Computed values

formula  system  functional  remark  net Mo deposition per ALD cycle at 100 °C [atoms/nm²]  net Mo deposition per ALD cycle at 200 °C [atoms/nm²]  net Mo deposition per ALD cycle at 300 °C [atoms/nm²]  net Mo deposition per ALD cycle at 400 °C [atoms/nm²]
thermal ALD of Mo on Mo(110) from Mo(N(CH3)2)4, then O2, then CH3OH  doses: 10 Pa for 2 s then 100 Pa for 10 s then 100 Pa for 10 s, with 5 s purges  a mean-field microkinetic model on optB88-vdW//rev-vdW-DF2 (worse than guessing on published processes)  this model missed its lab check; the model has no sink for the precursor's carbon, so any that stays limits growth; saturation is unsure, as dense layers rebuild the surface; no growth of Mo, with solid MoO2 favoured; that may be false, as this functional puts deposition too far uphill  0.00  0.00  0.00  0.014